Crystal & Symmetry & System & Method & Result & measured \\
\hline
CdGe$_3$Se$_4$ & R3m & - & r2SCAN+rVV10 & crystal density 5.81 g cm⁻³; formation energy with respect to competing phases 419 meV per atom; cohesive energy 2.98 eV per atom; Fermi-level density of states 0.25 per eV per atom & - \\
Ba$_4$SiTeSe & I2$_1$2$_1$2$_1$ & - & r2SCAN+rVV10 & crystal density 5.01 g cm⁻³; formation energy with respect to competing phases 36 meV per atom; cohesive energy 4.16 eV per atom & - \\
Zr$_5$C$_4$N & I4/m & - & r2SCAN & crystal density 6.68 g cm⁻³; formation energy with respect to competing phases -3 meV per atom; cohesive energy 7.60 eV per atom; Fermi-level density of states 0.16 per eV per atom & - \\
Sn$_2$SbTe & R$\bar{3}$m & - & r2SCAN+rVV10 & crystal density 6.54 g cm⁻³; formation energy with respect to competing phases 41 meV per atom; cohesive energy 3.17 eV per atom; Fermi-level density of states 0.41 per eV per atom & - \\
barium lanthanum fluoride (BaLaF$_5$) & P6$_3$/mmc & - & r2SCAN+U & crystal density 5.46 g cm⁻³; formation energy with respect to competing phases 77 meV per atom & - \\
Ir6BeZnGa4 & P4mm & - & r2SCAN & crystal density 15.71 g cm⁻³; formation energy with respect to competing phases 16 meV per atom; cohesive energy 5.41 eV per atom; Fermi-level density of states 0.16 per eV per atom & - \\
AgCuCdGeSe$_4$ & I$\bar{4}$ & - & r2SCAN+rVV10 & crystal density 5.75 g cm⁻³; formation energy with respect to competing phases 13 meV per atom; cohesive energy 3.31 eV per atom & - \\
silver copper chloride (AgCu$_3$Cl$_4$) & I$\bar{4}$2m & - & r2SCAN & crystal density 4.38 g cm⁻³; formation energy with respect to competing phases 56 meV per atom; cohesive energy 3.03 eV per atom & - \\
strontium tin nitride (Sr$_4$SnN$_4$) & P$\bar{1}$ & - & r2SCAN & crystal density 5.01 g cm⁻³; formation energy with respect to competing phases 30 meV per atom; cohesive energy 3.98 eV per atom & - \\
scandium lead nitride (Sc$_3$Pb$_2$N$_2$) & R$\bar{3}$m & - & r2SCAN+rVV10 & crystal density 7.51 g cm⁻³; formation energy with respect to competing phases 124 meV per atom; cohesive energy 5.38 eV per atom; Fermi-level density of states 0.43 per eV per atom & - \\
ordered K$_{1.2}$Li$_{0.8}$BaMgH$_6$ & R3m & - & r2SCAN & crystal density 2.63 g cm⁻³; formation energy with respect to competing phases 24 meV per atom; cohesive energy 2.46 eV per atom & - \\
copper oxide (CuO) & P$\bar{1}$ & - & r2SCAN+U+rVV10 & crystal density 6.47 g cm⁻³; formation energy with respect to competing phases 19 meV per atom & CuO (tenorite, C2/c): density = 6.509 g/cm³ (299 K, X-ray density) \\
K2VSbSe2S3 & P21 & - & r2SCAN+rVV10 & crystal density 3.23 g cm⁻³; cohesive energy 3.68 eV per atom & - \\
scandium cobalt silicide (ScCo$_2$Si) & Fm$\bar{3}$m & - & r2SCAN & crystal density 6.34 g cm⁻³; formation energy with respect to competing phases 61 meV per atom; cohesive energy 5.07 eV per atom; Fermi-level density of states 0.22 per eV per atom & - \\
ordered W$_{0.5}$Mo$_{0.5}$Te$_2$ & Cm & - & vdW-DF-cx & crystal density 8.78 g cm⁻³; formation energy with respect to competing phases 16 meV per atom & - \\
ordered Hf$_{0.5}$Zr$_{0.5}$NI$_{0.5}$Br$_{0.5}$ & P2 & - & r2SCAN & crystal density 5.79 g cm⁻³; formation energy with respect to competing phases 4 meV per atom; cohesive energy 5.82 eV per atom & - \\
tungsten molybdenum carbide (W$_2$Mo$_2$C$_3$) & Pmn2$_1$ & no spin & r2SCAN & crystal density 12.50 g cm⁻³; cohesive energy 7.21 eV per atom; Fermi-level density of states 0.358 per eV per atom & - \\
CsRbC2O4 & Pmc21 & - & r2SCAN+rVV10 & crystal density 3.77 g cm⁻³; formation energy with respect to competing phases 36 meV per atom; cohesive energy 5.25 eV per atom & - \\
zirconium ruthenium tungsten nitride (Zr$_{24}$RuW$_7$N$_{48}$) & Cm & - & r2SCAN & crystal density 7.08 g cm⁻³; cohesive energy 6.73 eV per atom & - \\
Ni$_6$Rh$_3$Sb$_7$Te$_5$ & P31m & - & r2SCAN & crystal density 8.32 g cm⁻³; formation energy with respect to competing phases 66 meV per atom; cohesive energy 3.79 eV per atom; Fermi-level density of states 0.53 per eV per atom & - \\
Ga2CrSe4 & P-3m1 & - & r2SCAN+rVV10 & crystal density 5.12 g cm⁻³; formation energy with respect to competing phases 66 meV per atom; cohesive energy 3.63 eV per atom; Fermi-level density of states 0.39 per eV per atom & - \\
iron gallium boride (Fe$_4$GaB$_4$) & Immm & - & r2SCAN & crystal density 7.14 g cm⁻³; formation energy with respect to competing phases 47 meV per atom; cohesive energy 5.32 eV per atom; Fermi-level density of states 0.40 per eV per atom & - \\
erbium cobalt palladium boride (Er$_8$Co$_{23}$PdB$_{16}$) & Fmmm & - & r2SCAN & crystal density 9.62 g cm⁻³; formation energy with respect to competing phases 32 meV per atom; Fermi-level density of states 0.26 per eV per atom & - \\
magnesium hafnium tungsten oxide (MgHfW$_3$O$_{12}$) & P2$_1$3 & - & r2SCAN & crystal density 4.80 g cm⁻³; formation energy with respect to competing phases 46 meV per atom; cohesive energy 6.54 eV per atom & - \\